Computed values

Compound; Space group; Theory; Remark; ΔHf [eV atom⁻¹]; experiment
FeSi; F-43m; GGA-PBEsol; -; 0.8; FeSi (FeSi type, P213): formation enthalpy = -19.2 kcal/mol
TiSnS3Se; P3m1; GGA-PBE; doubtful: it includes the strain energy of another functional's geometry; -0.8; -
lanthanum cadmium sulfide La2CdS4; Fd-3m; PBE+D3(BJ); doubtful: it includes the strain energy of another functional's geometry; -1.7; -
Sn4SSeTe2; Pm; rev-vdW-DF2; -; -0.4; -